Computed values

N at the Σ3 (111)[1-10] symmetric tilt grain boundary (coherent twin) in fcc Cu, interstitial, 1.51 solute atoms per nm²
functional: r²SCAN
shortest N-Cu distance: 1.91 Å
Bader charge of the N solute: -1.26 e
expansion normal to the boundary, relative to the clean one: 0.07 Å